DFT results

formula; space group; method; result
rhombohedral ordered Pd3Te1.5Se0.5; R3, rhombohedral; rev-vdW-DF2; volume 20.8 Å³/atom
tetragonal NaCd2AlS4; I-42m, tetragonal; PBEsol; static ε_r 8.3